## Hf3ScC4 [Cmmm, #65]
DFT-r2SCAN results
atomic volume: 12.5 Å³/atom

## CaGe2 (calcium digermanide) [P-3m1, #164]
DFT-r2SCAN results
r.m.s. velocity on the Fermi surface: 4.73 10⁵ m/s
intraband plasma frequency for a-axis polarisation: 1.92 eV
plasma frequency along the b axis: 1.92 eV
unscreened plasma frequency along c: 1.32 eV

## La4O10 [C2/m, #12]
DFT-HSE06 results
calculated VBM–CBM gap: 1.46 eV

## PtRh3Y3LaSbTe3 [Amm2, #38], temperature: 600, bands: hse06, carriers: holes, doping: 19
strained cells' stresses (r²SCAN+rVV10) results
longitudinal modulus CL as entered in AMSET: 163 GPa

## V3CuO8 [P-1, #2]
DFT-r2SCAN results
enthalpy of formation: -2.23 eV per atom

## WLa2BaO7 [P21/c, #14]
r²SCAN+rVV10 results
maximum M2 (longitudinal acoustic mode): 3.83 10⁻¹⁵ s³/kg
highest value of the Brillouin figure n⁷p²/(ρv): 126 10⁻⁹ m² s/kg
mean refractive index change per unit pressure: 5.35 10⁻³ per GPa
maximum stress-optic coefficient: 3.76 per TPa

## BeLaSbO5 [C2/c, #15]
DFT-r2SCAN results
net magnetization: 0.00 μB per atom

## GaCo [P-31m, #162], (10-10) facet
DFT-r2SCAN results
γ_surf: 1.49 J/m^2